{"compound": "CuN3C3H4Cl", "space_group": "P-1", "system": "Cu(C)[0] defect (site 1 of 3), cell size N_atoms = 24", "method": "r2SCAN+D3(BJ)", "net spin magnetization integrated over the cell [μB]": 1, "max. atomic spin moment m_s [μB]": 0.219}
{"compound": "Y4Zn3Sn intermetallic", "space_group": "R-3m", "system": "(10-10) facet, film thickness 5.8 Å", "method": "DFT-PBEsol", "surface formation energy [J m-2]": 1.27}
{"compound": "Ge2O8TaY", "space_group": "I-4", "system": "V(Ge)[0] defect (site 2 of 2), cell size N_atoms = 24", "method": "PBEsol+SOC", "net spin magnetization integrated over the cell [μB]": 3.999, "max. atomic spin moment m_s [μB]": 0.612, "maximum on-site orbital magnetic moment (absolute value) [μB]": 0.006}
{"compound": "antifluorite dicalcium stannide", "method": "PET-OMAD-S (machine-learned potential)", "average volume per atom [Å³/atom]": 34.7}
{"compound": "Sr3Ca3Zn4Ga2 intermetallic", "space_group": "P3m1", "method": "MACE-MPA-0 (machine-learned potential)", "E_form [eV/atom]": -0.28}
{"compound": "L12 Fe3Ge", "system": "As(Ge) defect, 1-in-8 replacement", "method": "DFT (r2SCAN)", "lattice parameter along the a axis [Å]": 3.669, "mean distance between the dopant and its 12 nearest neighbours [Å]": 2.602, "atomic volume change ΔΩ/Ω_0 [%]": 0.219}
{"compound": "scandium chromium fluoride Sc2CrF8", "space_group": "C2/m", "system": "(110) facet, film thickness 15.3 Å", "method": "N12", "valence band maximum below the vacuum level [eV]": 5.50}
{"compound": "zirconium iron boride ZrFe3B2", "space_group": "P6/mmm", "system": "N(B) defect, 1-in-12 replacement", "method": "hybrid DFT (HSE06)", "remark": "doubtful: it includes the strain energy of another functional's geometry", "substitution energy [eV]": 1.53}
{"compound": "Sc4Cu2ZnAl intermetallic", "space_group": "R-3m", "system": "V(Zn)[0] defect, 32-atom cell, μ_i = μ_i(pure element)", "method": "DFT-PBEsol", "ΔE_f [eV]": 1.34}
{"compound": "trirutile O6Ta2V", "system": "In(V) defect, 1-in-4 replacement", "method": "GAM", "remark": "not the ground state; doubtful: the moment doesn't fit the electron count, so bands are partly filled on this k-mesh", "calculated energy gap between occupied and unoccupied states [eV]": 0.000}
{"compound": "uranium iron carbide UFeC2", "space_group": "P4/nmm", "system": "Zr(U) defect, 1-in-8 replacement", "method": "PET-OMat-S (machine-learned potential)", "substitution energy [eV]": -0.67}
{"compound": "magnesium zinc telluride MgZn2Te3", "space_group": "I-4m2", "method": "GW (G0W0@r2SCAN)", "calculated width of the largest electronic gap close to E_F [eV]": 2.675, "calculated energy gap between occupied and unoccupied states [eV]": 2.675}
{"compound": "H4HfS4Zr", "space_group": "C2/m", "method": "HSE06+D3(BJ)", "remark": "doubtful: it includes the strain energy of another functional's geometry", "enthalpy of mixing ΔH_mix from the C2/m end members HfH2S2 and ZrH2S2 [meV/atom]": 0.590}
{"compound": "Na2CaSnBr6", "space_group": "R3", "system": "neutral H interstitial, 30-atom cell, from the pure elements", "method": "DFT (r2SCAN)", "ΔE_f [eV]": 1.94}
{"compound": "ordered GeSe0.75Te0.25", "space_group": "Pm", "system": "V(Se)[0] defect (site 1 of 3), cell size N_atoms = 32", "method": "hybrid DFT (HSE06)", "calculated width of the largest electronic gap close to E_F [eV]": 0.661, "calculated energy gap between occupied and unoccupied states [eV]": 0.661}
{"compound": "Cu3SbSe4", "space_group": "I-42m", "method": "DFT (r2SCAN)", "N(E) within ~0.4 eV of E_F [states/eV per atom]": 0.329}
{"compound": "Rb2MgCl2Br2", "space_group": "I4/mmm", "system": "(100) surface, 12.5 Å film", "method": "hybrid DFT (HSE06)", "surface formation energy [J m-2]": 0.19}
{"compound": "Ti5VGa6 intermetallic", "space_group": "Immm", "system": "Ga(Ti)[0] defect (site 2 of 3), cell size N_atoms = 36", "method": "optPBE-vdW", "N(E) within ~0.4 eV of E_F [states/eV per atom]": 0.666}
{"compound": "α-mercury sulfide", "method": "r2SCAN+rVV10", "lattice parameter along the a axis [Å]": 4.163, "c lattice constant [Å]": 9.540, "experimental value": "a = 4.146, c = 9.497 Å (cinnabar)"}
{"compound": "Ba2SnBi2 intermetallic", "space_group": "P4/mbm", "method": "DFT (LDA)", "remark": "doubtful", "N(E) within ~0.2 eV of E_F [states/eV per atom]": 0.535}
{"compound": "calcium zinc antimonide CaZn2Sb2", "space_group": "Amm2", "system": "Si(Sb) defect (8-fold site), 1-in-12 replacement", "method": "DFT-PBEsol", "substitution energy [eV]": 0.74}
{"compound": "Ag2SiTe4Zn", "space_group": "I-42m", "system": "B(Si) defect, 1-in-5 replacement", "method": "DFT-PBEsol", "calculated energy gap between occupied and unoccupied states [eV]": 0.000}
{"compound": "lanthanum iridium boride LaIr4B4", "space_group": "P4_2/n", "system": "Al(B) defect, 1-in-16 replacement", "method": "SG4", "N(E) within ~0.4 eV of E_F [states/eV per atom]": 0.317}
{"compound": "Al3As2InN2(11-20) slab", "space_group": "P3m1", "system": "film thickness 5.5 Å", "method": "PET-OMat-S (machine-learned potential)", "surface formation energy [J m-2]": 0.54}
{"compound": "O6PdSr2Te", "space_group": "C2/m", "method": "MACE-MPA-0 (machine-learned potential)", "shear modulus (VRH average) [GPa]": 39.57, "aggregate Young's modulus Y (VRH) [GPa]": 104.4, "Poisson's ratio (Voigt–Reuss–Hill average)": 0.319}
{"compound": "molybdenum cobalt silicide MoCoSi", "space_group": "Pnma", "method": "hybrid DFT (HSE06)", "E_form [eV/atom]": -0.29}
{"compound": "HfK2O6Te", "space_group": "Fm-3m", "system": "Ta(Hf) defect, 1-in-4 replacement", "method": "AM05", "remark": "doubtful: it includes the strain energy of another functional's geometry", "substitution energy [eV]": 2.06}
{"compound": "ZrSnS2Se2", "space_group": "P-1", "system": "Ga substituting for Sn, 1 in 4", "method": "rVV10", "N(E) within ~0.4 eV of E_F [states/eV per atom]": 0.403}
{"compound": "CaLa2Ni4Ga2 intermetallic", "space_group": "C2/m", "system": "(010) facet, film thickness 8.3 Å", "method": "hybrid DFT (HSE06)", "calculated energy band gap [eV]": 0.00}
{"compound": "CrIr4 intermetallic", "space_group": "I4/m", "method": "DFT-PBEsol", "calculated energy band gap [eV]": 0.00}
{"compound": "TaRhAl2 intermetallic", "space_group": "P4/mmm", "method": "PET-MAD-S 1.6 (machine-learned potential)", "compression modulus [GPa]": 177}
{"compound": "RbLiH2BrCl3", "space_group": "P1", "method": "hybrid DFT (HSE06)", "calculated energy band gap [eV]": 5.93}